First-principles data

LAK on r2SCAN geometries gives an In atom (bonded to 5 O; 3.77 Å from the defect) at interstitial H (charge -1; as a hydroxyl; nearest metals Zn at 2.3 Å, In at 2.5 Å, In at 2.6 Å, In at 3.0 Å and Ga at 3.5 Å) in low-density amorphous InGaZnO4 (5.53 g/cm³) (remark: such values missed their lab check, which had only other elements; a learned potential made the glass; metals trap two of the electrons, and in HSE06 such forms are almost never as stable as charge +1; includes a lasting rearrangement of the glass) a ¹¹⁵In quadrupole coupling C_Q (eQV_zz/h) of 316 MHz.